Calculated properties

According to DFT-r2SCAN, WGaP [C2] (+4.5% biaxial strain in the (001) plane) has an average DOS within approximately ±0.2 eV of the Fermi level of 0.310 states/eV per atom, an E_strained − E_unstrained of 44.19 meV/atom and an average in-plane normal stress (+ tensile, − compressive) of 9.910 GPa. At the DFT-r2SCAN level, Hf4TiAl3 [#69] (+1.5% biaxial strain in the (001) plane) shows a length of lattice vector a of 6.248 Å, a cell parameter along the b axis of 8.049 Å, a length of lattice vector c of 12.17 Å, a mass density of 9.145 g/cm3, a ⟨dNN⟩ of 2.949 Å and a smallest first-neighbour distance of titanium of 2.964 Å.